Formula  Symmetry  System  Functional  Remark  Result
Ag3Al  I4/mmm  -  SCAN  -  density of electronic states g(E) within roughly 0.2 eV on either side of the Fermi level 0.300 states/eV per atom; mean carrier speed at the Fermi energy 11.91 10⁵ m/s
MgGaAlSe3Te  P1  -  PBEsol  doubtful  harmonic mean of the directional hole effective masses 0.418 mₑ
LaTi2In3  P4/mmm  on the lattice of LaSc2In3  rMS-RPBEl  -  magnetic moment 0.46 μB per atom
ScPt2Al3  P6/mmm  -  PET-OMAD-S (machine-learned potential)  -  modulus of rigidity (Hill average) 67.83 GPa; E_Hill 174.0 GPa; elastic stiffness constant C11 195.2 GPa; elastic stiffness constant C12 79.25 GPa; elastic stiffness constant C13 91.09 GPa; elastic stiffness constant C33 323.4 GPa
InAl2PN2  P3m1  -  HSE06  doubtful: it includes the strain energy of another functional's geometry  ΔH_f -0.57 eV per atom
Cs2Be2Br3Cl3  P1  -  optPBE-vdW  -  energy of mixing ΔE_mix (reference states: CsBeCl3 and CsBeBr3, both in space group C2/m) 0.266 meV/atom
Mg3V2O8  R-3m  -  r2SCAN  -  lowest optical phonon frequency at Γ (imaginary shown as negative) 177.9 cm^-1; ε_∞ (isotropic average) 3.471; mean long-wavelength refractive index 1.863; double refraction (n_e − n_o) 0.039
NaKSe  P4/nmm  -  PBEsol  without LO-TO splitting  highest Γ-point phonon frequency 202 cm^-1
Zr4CoPd  P4/mmm  -  r2SCAN  -  lowest optical phonon frequency at Γ (imaginary shown as negative) 76.43 cm^-1
MgVRh2  P4/mmm  -  PET-OMat-S (machine-learned potential)  -  bulk modulus 134 GPa
ordered Sc0.25In0.25Al0.5N  R-3m  -3.6% biaxial strain in the (0001) plane  B3LYP  -  calculated minimum vertical band gap 3.717 eV
Lu3SeS2  P-3m1  -  r2SCAN  -  ΔH_f -1.99 eV per atom
RbTlHfF6  P312  -  SCAN  -  calculated band gap E_g 5.36 eV
Sr2PtGe  Amm2  -  r2SCAN  -  mean atomic volume 28.6 Å3/atom
Ba3Sb2O8  R-3m  +2.4% biaxial strain in the (0001) plane, other dimensions held  HSE06  -  calculated minimum vertical band gap 4.623 eV; energy difference ΔE with respect to the unstrained lattice 7.959 meV/atom; average of the two in-plane principal stresses (tension taken as positive) 2.848 GPa
KScS2  P-3m1  -  r2SCAN  -  CBM effective mass 0.85 mₑ